Computed values

Within r²SCAN+rVV10, K2AgNbS4 (space group #82) is found to have a ΔH_f of -1.11 eV atom⁻¹.
NaLi2Bi (space group #194) was studied in GGA-PBE, where its ΔH_f equals -0.42 eV atom⁻¹.
Mn2Ru (space group Pnma) was studied in r²SCAN, where its ΔH_f equals -0.09 eV atom⁻¹.
In the lab, BeO (P63mc) shows a formation enthalpy of -609.6 kJ/mol (wurtzite, 298 K). Within r²SCAN, wurtzite beryllium oxide (space group #186) is found to have a ΔH_f of -2.98 eV atom⁻¹.
Within r²SCAN, Rb3CuCoO5 (space group #1) is found to have a ΔH_f of -1.30 eV atom⁻¹.
Lu3Pt2AuIn3 (space group #189) (NM calculation) was studied in r²SCAN, where its ΔH_f equals -0.99 eV atom⁻¹.
KAl(CO3)2 (space group P-3m1) was studied in r²SCAN+rVV10, where its ΔH_f equals -2.02 eV atom⁻¹.
Within r²SCAN+rVV10, TlHg2SbTe4 (space group #5) is found to have a ΔH_f of -0.18 eV atom⁻¹.
Within HSE, holmium tantalate (HoTaO4) (space group #15) is found to have a ΔH_f of -3.40 eV atom⁻¹.
Fe5NiAs6 (space group #12) was studied in r²SCAN, where its ΔH_f equals -0.10 eV atom⁻¹.
LaMnNi4 (space group P6/mmm) was studied in GGA-PBE, where its ΔH_f equals -0.23 eV atom⁻¹.
Cs3Rb2OBr3 (space group #123) was studied in r²SCAN+rVV10, where its ΔH_f equals -1.73 eV atom⁻¹.